amorphous SiO2 with 4.1 OH/nm², acetylacetone (enol) adsorbed, 1.45 nm² cell, gas at 10 Pa
functional: transition-state theory on r²SCAN+rVV10
remark: not checked against measurements; one patch of a glass that a learned potential made; the slab has a lower form
log10 of the equilibrium fractional coverage by the intact molecule, ignoring reactions (250 °C): -3.5

TiN(111) terminated by a full O overlayer where the next N plane would sit, with one H per three O, trimethoxy(propyl)silane adsorbed, 0.93 nm² cell, gas at 10 Pa
functional: transition-state theory on rev-vdW-DF2//r²SCAN+rVV10
remark: not checked against measurements; includes a surface proton's move
log10 of the equilibrium fractional coverage by the intact molecule, ignoring reactions (250 °C): -4.8

amorphous Si3N4, surface groups: 4.3 NH2/nm² + 4.3 NH/nm², bis(ethylcyclopentadienyl)ruthenium adsorbed on a full inhibitor layer of acetic acid (bound by AcOH + NH2* → C2H3O2* + NH3; 4.3 per nm²), less one molecule per cell,, 1.16 nm² cell, gas at 10 Pa
functional: transition-state theory on ωB97M-V//r²SCAN+rVV10
remark: not checked against measurements; one patch of a glass that a learned potential made; the slab has a lower form; with estimated vibrations
log10 of the equilibrium fractional coverage by the intact molecule, ignoring reactions (250 °C): -4.4

bare tungsten(110), tricarbonyl(trimethylenemethane)ruthenium adsorbed on a full inhibitor layer of ethanol (bound by EtOH → C2H5O* + ½ H2; 6.7 per nm²), less one molecule per cell,, 1.48 nm² cell, gas at 10 Pa
functional: transition-state theory on optB88-vdW//r²SCAN+rVV10
remark: not checked against measurements; it binds more strongly between the inhibitors; the reference layer relaxed to a lower form; with estimated vibrations
log10 of the equilibrium fractional coverage by the intact molecule, ignoring reactions (250 °C): -10.5

bare molybdenum(110), MoCl5 adsorbed on a full inhibitor layer of pinacolborane (bound by HBpin → BC6H12O2* + ½ H2; 2.6 per nm²), less one molecule per cell,, 1.54 nm² cell, gas at 10 Pa
functional: transition-state theory on rev-vdW-DF2//r²SCAN+rVV10
remark: not checked against measurements; with estimated vibrations
log10 of the equilibrium fractional coverage by the intact molecule, ignoring reactions (400 °C): 0.0

amorphous HfO2 with 6.7 OH/nm², dicarbonyl(cyclopentadienyl)(ethyl)ruthenium adsorbed, 1.19 nm² cell, gas at 10 Pa
functional: transition-state theory on rev-vdW-DF2//r²SCAN+rVV10
remark: not checked against measurements; one patch of a glass that a learned potential made
log10 of the equilibrium fractional coverage by the intact molecule, ignoring reactions (250 °C): -6.9

bare ruthenium(0001), MoF6 adsorbed, 1.01 nm² cell, gas at 10 Pa
functional: transition-state theory on optB88-vdW//r²SCAN+rVV10
remark: not checked against measurements
log10 of the equilibrium fractional coverage by the intact molecule, ignoring reactions (250 °C): 0.0

amorphous Al2O3 with 7.2 OH/nm², MoO2Cl2 adsorbed on a full inhibitor layer of phenol (bound by phenol + OH* → C6H5O* + H2O; 3.6 per nm²), less one molecule per cell,, 1.11 nm² cell, gas at 10 Pa
functional: transition-state theory on optB88-vdW//r²SCAN+rVV10
remark: not checked against measurements; one patch of a glass that a learned potential made; the slab has a lower form; with estimated vibrations
log10 of the equilibrium fractional coverage by the intact molecule, ignoring reactions (400 °C): -4.6

bare copper(111), tricarbonyl(trimethylenemethane)ruthenium adsorbed on a full inhibitor layer of trichloro(propyl)silane (bound by Si(nPr)Cl3 → SiC3H7Cl2* + Cl*; 2.0 per nm²), less one molecule per cell,, 1.48 nm² cell, gas at 10 Pa
functional: transition-state theory on r²SCAN+rVV10
remark: not checked against measurements; with estimated vibrations
log10 of the equilibrium fractional coverage by the intact molecule, ignoring reactions (250 °C): -1.4

bare cobalt(0001), MoCl5 adsorbed on a full inhibitor layer of (dimethylamino)trimethylsilane (bound by SiMe3(NMe2) → SiC5H14N* + ½ H2; 2.0 per nm²), 1.47 nm² cell, gas at 10 Pa
functional: transition-state theory on r²SCAN+rVV10
remark: not checked against measurements; the inhibitors move aside, over an unknown barrier; with estimated vibrations
log10 of the equilibrium fractional coverage by the intact molecule, ignoring reactions (400 °C): 0.0

amorphous TiO2 with 4.1 OH/nm², tetrakis(dimethylamido)hafnium adsorbed on a full inhibitor layer of butylphosphonic acid (bound by BuPO3H2 + OH* → PC4H10O3* + H2O; 3.4 per nm²), 1.46 nm² cell, gas at 10 Pa
functional: transition-state theory on HSE06-D3(BJ)//r²SCAN+rVV10
remark: not checked against measurements; one patch of a glass that a learned potential made; with estimated vibrations
log10 of the equilibrium fractional coverage by the intact molecule, ignoring reactions (250 °C): -5.9

amorphous Ta2O5 with 4.7 OH/nm², tetrakis(tert-butoxo)hafnium adsorbed, 1.27 nm² cell, gas at 10 Pa
functional: transition-state theory on ωB97M-V//r²SCAN+rVV10
remark: not checked against measurements; crowded by its periodic images; one patch of a glass that a learned potential made; the slab has a lower form
log10 of the equilibrium fractional coverage by the intact molecule, ignoring reactions (250 °C): 0.0